Simulation summary

Crystal & Space group & System & Functional & Remark & Result \\
\hline
Bi$_5$SbAs$_6$ & Cm, No. 8 & - & LDA & - & N(E) within ~0.4 eV of E$_F$ 0.174 states/eV per atom \\
Ca$_3$P$_2$As$_4$Cl$_4$ & P3m1, No. 156 & in the Pb$_3$P$_2$As$_4$Cl$_4$ lattice & rev-vdW-DF2 & doubtful & N(E) within ~0.4 eV of E$_F$ 0.392 states/eV per atom \\
Zr$_2$CN & P4/mmm, No. 123 & - & PBE & - & N(E) within ~0.4 eV of E$_F$ 0.256 states/eV per atom; isotropic shear modulus μ (Hill approximation) 173.9 GPa; modulus of elasticity (Hill average) 419.4 GPa; stiffness matrix element C11 462.4 GPa; stiffness matrix element C12 143.6 GPa; stiffness matrix element C13 105.6 GPa \\
HfSi$_8$TaTiV & Cm, monoclinic & +1% uniaxial deformation along [010] & PBEsol & - & N(E) within ~0.4 eV of E$_F$ 0.460 states/eV per atom; strain energy E$_s$ 0.889 meV atom⁻¹; longitudinal stress in uniaxial tension (+) or compression (−) 1.947 GPa \\